DFT results

DFT-PBEsol predicts that the (010) face of barium nickel germanide BaNiGe [Pnma] (4.2 Å film) has a surface formation energy of 1.13 J/m².
DFT-HSE06 gives Al5As2Sb3 (010) [Cm] (8.4 Å film) a mean nearest-neighbour (NN) spacing of 2.524 Å, a slab thickness d between the centres of the outermost atoms of 7.097 Å and a shortest nearest-neighbor distance of 2.426 Å.
HSE06+D3(BJ) predicts that a bismuth dopant on a tellurium site (Bi_Te) in Mg2TeCl2 [R-3m] (1 in 7) (remark: doubtful: a missing or small moment may come from starting with too little spin, or none) has a computed widest gap in the density of states around EF of 1.297 eV, a net magnetic moment of the simulation cell (spin only) of 0.000 μ_B and a largest local magnetic moment (spin contribution) of 0.000 μ_B.
DFT-PBEsol gives a lead dopant on a silver site (Pb_Ag) in RbAg2PS2Se2 [C2] (1 in 8) (remark: doubtful: the moment doesn't fit the electron count, so bands are partly filled on this k-mesh) a net magnetic moment of the simulation cell (spin only) of 0.860 μ_B and a largest local magnetic moment (spin contribution) of 0.159 μ_B.
HISS predicts that the (11-20) face of lanthanum iron palladium oxide La2FePdO6 [R-3] (5.6 Å film) (remark: not the ground state) has an E_vac − E_VBM of 6.65 eV.
DFT (LDA) gives the niobium titanium oxide NbTi3O8 [Pmm2] an electronic density of states near the Fermi level (within about 0.4 eV) of 0.497 states/eV per atom.
TM predicts that the (100) face of Mg-In compound Mg5In [Amm2] (9.7 Å film) has a workfunction of 3.57 eV.
PET-OMat-S (machine-learned potential) gives a neutral Ni vacancy in NbNiSn [F-43m] (24-atom cell, from the pure elements) a formation energy of 1.29 eV.